Computed values

We ran HSE on the C interstitial near the SiO2/4H-SiC(11-20) interface (in amorphous SiO2, 2.2 Å from interface 1, coordinated by 1 O and 1 Si in charge state +2 and by 1 O and 2 Si in charge state -2) (remark: one site in one model) and found that its net spin magnetic moment in charge state 0 is 0.00 Bohr magnetons, its distance from the C atom to its nearest bonded neighbor, O, in the 0 charge state is 1.209 Å and its net atomic charge on the C atom from IAO population analysis, charge state 0 is -0.17 e.
When substitutional Hf on the Mo site next to Te vacancy in freestanding 2H-MoTe2 monolayer is calculated with HSE (remark: may be a broken-symmetry spin state; such sites, shapes and spins missed their lab check), the N_↑ − N_↓ (q = -2) is 0.0 Bohr magnetons.